Simulation summary

Within optB88-vdW, FeB-type TiSi (biaxial ε$_{∥}$ = -1.5%, (001) plane) is found to have a density of states N(E) averaged over approximately E$_{F}$ ± 0.2 eV of 0.319 states/eV per atom.